Simulation summary

MS2 run on HfS2 in No. 194, 2D form, 4L finished: electron affinity = 6.11 eV
DFT-LDA run on SnSSe in No. 156, 2D form, 4L (remark: doubtful) finished: electron affinity = 5.79 eV
DFT (PBE) run on MgO(100) slab in No. 136, d_slab = 8.3 Å finished: electron affinity = 2.39 eV; vs observed: MgO (rocksalt, Fm-3m): electron affinity = 0.85 eV (300 K)
PBE0@PBE run on Cs2ClI in R-3m, (11-20) surface, 10.0 Å film finished: electron affinity = 0.80 eV
WC run on diamond cubic Si in Fd-3m, (110) surface, 11.5 Å film, hydrogen-capped finished: electron affinity = 3.80 eV
DFT (r2SCAN) run on InI in Cmcm, (001) surface, 7.0 Å film finished: electron affinity = 3.27 eV
PBE+U run on CoAlO3(11-20) slab in No. 148, d_slab = 4.8 Å finished: electron affinity = 5.77 eV
DFT (r2SCAN) run on Sc2GeHfO7(010) slab in No. 8, d_slab = 13.2 Å finished: electron affinity = 2.50 eV
HSE06@PBE run on ZnSiN2(11-20) slab in No. 156, d_slab = 4.6 Å finished: electron affinity = 4.08 eV
PBE+D3(BJ) run on Sb4AsTe4Br in No. 8, 2D form, 1 ML (remark: doubtful) finished: electron affinity = 4.51 eV
PBE+D4 run on fluorite-type SrCl2(111) slab, d_slab = 12.0 Å finished: electron affinity = 2.00 eV
DFT-LDA run on Ge2SSe in P21/m, sheet, 3 layers finished: electron affinity = 3.85 eV
DFT (r2SCAN) run on TlSe-type InTe(100) slab, d_slab = 12.9 Å finished: electron affinity = 4.58 eV
PBEsol+D3(BJ) run on In5P3As2(11-20) slab in No. 160, d_slab = 8.6 Å finished: electron affinity = 3.89 eV
DFT (PBE) run on ScSb3SeTe5, 2D form (remark: doubtful) finished: electron affinity = 4.05 eV
DFT (PBE) run on PtSeTe in No. 156, 2D form, 1 ML (remark: doubtful) finished: electron affinity = 4.52 eV
revPBE run on Al5InAs6(010) slab in No. 8, d_slab = 12.2 Å finished: electron affinity = 4.04 eV
SCAN run on alpha-Ga2O3(0001) slab in No. 167, d_slab = 4.5 Å finished: electron affinity = 3.57 eV; vs observed: Ga2O3 (C2/m): electron affinity = 4 eV
HSE06@PBE run on CdGeI4 in No. 6, 2D form, 1 ML finished: electron affinity = 3.62 eV
DFT (r2SCAN) run on monoclinic NaOH(010) slab in No. 11, d_slab = 10.1 Å finished: electron affinity = 1.12 eV
PBE+D3 run on InGa2Al2P5(100) slab in No. 44, d_slab = 7.8 Å finished: electron affinity = 4.11 eV
DFT (PBE) run on brookite TiO2(010) slab in No. 61, d_slab = 9.3 Å finished: electron affinity = 5.22 eV; vs observed: TiO2 (rutile, P42/mnm): electron affinity = 3.9 eV (approximate)
DFT (PBEsol) run on In3Ga2P2As3(11-20) slab in No. 160, d_slab = 4.1 Å finished: electron affinity = 3.71 eV
r2SCAN+D3(BJ) run on Sb2STe2 in No. 160, 2D form, 3L (remark: doubtful) finished: electron affinity = 3.85 eV